Computed values

RPBE//r2SCAN+rVV10 run on pristine GaAs(001) c(4×4)β, reaction Zn(C2H5)2(g) → ZnC2H5* + C2H5* (dissociative adsorption) at the two atoms of one dimer (bare As and bare As), dimer in the middle position of its block, in-plane cell area 1.28 nm² (remark: not checked against measurements) finished: adsorption energy before reaction (negative if bound) = 0.43 eV
RPBE run on Al vacancy in the (331) surface of fcc Al, non-reconstructed surface (remark: the same calculation in r2SCAN missed its lab check on pure metals' adatoms) finished: migration barrier (along [-110]) = 0.57 eV, migration barrier (across [-110]) = 1.19 eV
PBEsol on rescaled r2SCAN geometries run on tetragonal titanium aluminide (space group P4/mmm, No. 123), freestanding nanowire (growth direction [110], diameter 0.6 nm), indices of the four-atom cell, 5 atoms per repeat, as Al3Ti2 finished: largest atomic magnetic moment = 0.59 μB, lowest atomic magnetic moment (negative if opposed to the largest) = -0.01 μB, net sum of the atomic magnetic moments (per 5-atom cell) = 0.81 μB
harmonic transition-state theory on rev-vdW-DF2 run on Al(CH3)3I* fragmentation step giving Al(CH3)2I* + CH3* on an Cu(111) slab (remark: this method missed its lab check on barriers) finished: log10 of the backward rate constant in s⁻¹ (300 °C, per site at unit coverages) = 3.3
transition-state theory on rev-vdW-DF2//r2SCAN+rVV10 run on amorphous Si2N2O with 1.7 NH2, 3.4 OH and 3.4 NH per nm², reaction Ru(tmm)(CO)3 → RuC7H6O3* (in which the surface's Si-N bond parts; Ru(tmm)(CO)3 = tricarbonyl(trimethylenemethane)ruthenium), 1.18 nm² cell, gas at 10 Pa (remark: this method missed its lab check on sticking probabilities; its edge-sharing tetrahedra may be unusually reactive; one patch of a glass that a learned potential made; the slab has a lower form; with estimated vibrations) finished: log10 of the rate constant of the reaction from the adsorbed state in s⁻¹ (250 °C) = -7.1
PBE0-D3(BJ)/SMD//B3LYP-D4 run on the aqueous oxidation of the Si-Si bond of Si(SiH3)F2-SiH3 (a cluster model of silicon) by H2O2 with H3O⁺, 3 further explicit waters, etchant at 1 mol/L, its parts already together, multistep oxidation (remark: this method missed its lab check) finished: Gibbs energy of the reactant complex relative to the separated reactants (25 °C) = 24.9 kJ/mol, Gibbs energy of the intermediate relative to the separated reactants (adduct, 25 °C) = 49.9 kJ/mol, Gibbs energy of the second transition state relative to the separated reactants (Si-O forms, Si-Si breaks, O-O breaks and H transfer, 25 °C) = 71.3 kJ/mol, Gibbs energy of the product complex relative to the separated reactants (25 °C) = -511.0 kJ/mol
PBEsol on r2SCAN geometries run on Al-atom interstitial in amorphous SiCN:H film material with hydrogen concentration of 39 at.%, total charge +2, E_F halfway between the band edges, sample mean over cells with the metal at each cell's lowest-energy site (remark: not checked against measurements; the glass is a bond-switching model; charge or spin leaves the guest in some cells; the glass settled further in some cells) finished: solution energy (against bulk Al) = 2.78 eV, solution energy (against a free Al atom) = -1.03 eV
PBE0-D3(BJ)//ωB97X-D3(BJ) run on Br⁻ production by DEA to gas-phase SiF2Br2 with SiF2Br as the neutral fragment (remark: not checked against measurements) finished: thermochemical threshold energy at 0 K = 0.74 eV
TASK run on a stack of SiO2 on Si(001) under 1.5% biaxial tension, interface 1 (remark: one small model of the interface; the same calculation in HSE06 missed its lab check) finished: valence band offset (VBM of Si less that of amorphous SiO2) = 3.34 eV, conduction band offset (CBM of amorphous SiO2 less that of Si) = 4.43 eV
r2SCAN on HSE06 geometries run on beta-silicon nitride, antisite N on the Si sublattice (N_Si), charge 0, spin 1/2, about C1 symmetry, nucleus: N with 1 N at 1.41 Å and 2 Si at 1.79 to 1.82 Å, 1.41 Å from the atom with the most spin (remark: in a test radical the isotropic part was over 25% off the all-electron value) finished: isotropic ¹⁴N hyperfine coupling a = 7.74 MHz, axial ¹⁴N hyperfine coupling b (A∥ = a + 2b) = 7.89 MHz
r2SCAN run on monoclinic IGZO (space group P2/m, No. 10), Sn replacing Ga complexed with antisite Zn on the Ga sublattice (Sn_Ga–Zn_Ga), Ga and Zn ordered in rows, charge 0, atom: O with 3 Zn at 1.99 to 2.05 Å and 1 Sn at 2.07 Å, 2.0 Å from the defect finished: Bader charge of O (ground state) = -1.29 e, change in the Bader charge of O (from the perfect crystal) = 0.01 e
r2SCAN run on amorphous In-Ga-Zn oxide (In:Ga:Zn = 1:1:4), Ga atom (bonded to 4 O; 3.17 Å from the defect) at an O vacancy holding two H (charge +2; as one H on metal and a hydroxyl; the missing O was bonded to 2 Ga and 1 Zn; nearest metals Ga at 1.8 Å, Zn at 1.9 Å, Ga at 2.0 Å, Ga at 3.2 Å and Ga at 3.4 Å) (remark: such values missed their lab check; a learned potential made the glass) finished: quadrupole coupling C_Q of ⁷¹Ga = -8.1 MHz, field-gradient asymmetry η = 0.26